We ran HSE06 on AlRu in P2$_{1}$/m, #11 (with the lattice vectors of AlCu) (remark: doubtful: a control may not isolate what it is meant to, or may not be quite as described) and found that its electronic density of states near the Fermi level (within about 0.4 eV) is 0.471 states/eV per atom. When Pt$_{2}$In in P$\bar{1}$, #2 is calculated with vdW-DF-cx, the electronic density of states near the Fermi level (within about 0.4 eV) is 0.392 states/eV per atom. We ran HSE12s on ZrTiNbN$_{3}$ in I4mm, #107 and found that its electronic density of states near the Fermi level (within about 0.4 eV) is 0.341 states/eV per atom. When Ga$_{4}$AsBi$_{3}$ in I$\bar{4}$2m, #121 is calculated with LDA, the electronic density of states near the Fermi level (within about 0.4 eV) is 0.101 states/eV per atom. When In$_{2}$AlN$_{2}$Sb in P3m1, #156 is calculated with TASK (remark: doubtful), the electronic density of states near the Fermi level (within about 0.4 eV) is 0.120 states/eV per atom. When ZrV$_{2}$N$_{3}$ in P4/nmm, #129 (with the lattice vectors of ZrTi$_{2}$N$_{3}$) is calculated with HSE06, the electronic density of states near the Fermi level (within about 0.4 eV) is 0.467 states/eV per atom. When Pt5S3Se5Te2 in P3m1 (-2% biaxial strain in the (0001) plane) is calculated with r²SCAN+rVV10, the electronic density of states near the Fermi level (within about 0.4 eV) is 0.218 states/eV per atom. When MgYPdSi2 in F222 is calculated with WC, the electronic density of states near the Fermi level (within about 0.4 eV) is 0.242 states/eV per atom. When Ni$_{5}$PtCo$_{2}$ in I4/mmm, #139 is calculated with vdW-DF-cx, the electronic density of states near the Fermi level (within about 0.4 eV) is 1.416 states/eV per atom, the spin polarization near E$_{F}$ is -68.62 % and the largest local spin magnetic moment μ$_{spin}$ is 1.717 μ_B. When TaV in Pm$\bar{3}$m, #221 (1/1 SL) is calculated with GW (G0W0@PBEsol), the electronic density of states near the Fermi level (within about 0.4 eV) is 1.584 states/eV per atom. We ran LDA on IrRhPt$_{10}$ in C2/m, #12 ((001) in-plane biaxial strain of +3%) and found that its electronic density of states near the Fermi level (within about 0.4 eV) is 1.569 states/eV per atom. We ran PBEsol on MgTi2O4 in Fd-3m (+1% uniaxial strain along [001]) and found that its electronic density of states near the Fermi level (within about 0.4 eV) is 0.575 states/eV per atom, its energy relative to the unstrained structure is 0.422 meV per atom and its stress along the uniaxial loading direction (positive for tension) is 1.275 GPa.